Formula, Space group, Theory, Remark, Direction-averaged hole mass m_h (harmonic mean) [m₀]
HI2Na, No. 140, DFT-r2SCAN, -, 0.647
CsNaLiSb, R3m, DFT-PBEsol, doubtful: the gap is so narrow that the bands may be inverted, 0.515
Bi2MgRb2Sr, No. 115, MS-B86bl, doubtful, 1.922
B2Cl2O3Sn, No. 157, DFT-HSE06, doubtful, 1.143
ordered In0.4Al0.6Sb, No. 44, DFT-r2SCAN, -, 0.157
SrCaS2, R-3m, r²SCAN+SOC, -, 0.563
O6SbScSr2, No. 87, DFT (LDA), doubtful, 1.799
MgZn4Se2Te3, I-4m2, DFT-r2SCAN, -, 0.307